DFT results

| formula | symmetry | case | lab value | theory | remark | result |
|---|---|---|---|---|---|---|
| triclinic O12 Pb3 Sr4 Zr1 | P1̄ | +1.6% (010) biaxial strain | - | CHGNet 0.3.0 (machine-learned potential) | - | cell volume per atom 15 Å³ per atom |
| rhombohedral In2 Pt3 Zr2 | R3̄m | - | - | GGA-PBEsol | - | density of states within about 0.2 eV of the Fermi energy 0.589 states/eV per atom; elastic stiffness constant C11 172.0 GPa; elastic stiffness constant C12 154.4 GPa; elastic stiffness constant C13 95.59 GPa; elastic stiffness constant C33 157.9 GPa; elastic stiffness constant C44 16.31 GPa |
| WMo | P21/m | - | - | RPA@r2SCAN | - | formation energy from the elements 0.0 eV/atom |
| cubic antiperovskite Ni₃InC | - | - | - | r²SCAN | - | formation energy from the elements -0.1 eV/atom |
| B1 NbC | - | uniaxial strain ε = +0.75% along [111] | unstrained NbC (Fm-3m): zone-centre TO phonon 17 THz, or 567 cm⁻¹ (zone-centre optical mode, TO and LO not distinguished) | r²SCAN | without LO-TO splitting | highest phonon wavenumber at q = 0 (without LO–TO splitting) 507 cm⁻¹ |
| orthorhombic As2 B3 In1 N2 | Amm2 | - | - | GGA-PBEsol | - | formation energy from the elements 0.2 eV/atom |
| triclinic As1 F4 | P1 | external pressure of 6 GPa | - | HSE06+D3(BJ) | without LO-TO splitting | highest phonon wavenumber at q = 0 (without LO–TO splitting) 787 cm⁻¹ |
| rhombohedral Cr1 Mo3 Ru2 | R3̄m | +2.4% (112̄0) biaxial strain | - | HSE | - | computed band gap 0.0 eV |
| rhombohedral Cl6 K2 La1 Rb1 | R3 | ε = +4.5% along [0001], all other strain components zero | - | r2SCANh | - | computed band gap 6.6 eV |
| cubic Au1 Nb6 Pd1 | Pm3̄ | - | - | optPBE-vdW | - | formation energy from the elements -0.1 eV/atom |
| tetragonal Cu4 Ti1 | I4/m | - | - | GGA-PBEsol | - | elastic stiffness constant C33 193.8 GPa; elastic stiffness constant C44 97.03 GPa; ħω_p (directional average) 3.178 eV; unscreened plasma energy in the basal plane 2.774 eV; c-axis Drude plasma frequency 3.862 eV; directionally averaged resistivity–mean free path product 19.46 10⁻¹⁶ Ω m² |
| rhombohedral C1 Ca1 P2 | R3̄m | - | - | PET-MAD-S 1.6 (machine-learned potential) | - | compression modulus 34 GPa |
| AlBP2 | P3m1 | on the lattice of GaBP2 | - | HSE | - | frequency of the lowest Γ-point optical mode (negative values denote imaginary frequencies) 82.78 cm⁻¹ |
| hexagonal Na1 P1 Rb2 | P6₃/mmc | -1.5% (0001) biaxial strain | - | LDA | - | frequency of the lowest Γ-point optical mode (negative values denote imaginary frequencies) 53.28 cm⁻¹ |
| Au4CuIn | C2/m | on the lattice of Au4AgIn | - | r2SCAN+SOC | - | density of states within about 0.2 eV of the Fermi energy 0.318 states/eV per atom |
| CoNi2Pt3Cu6 | C2/m | - | - | r²SCAN | - | formation energy from the elements 0.0 eV/atom |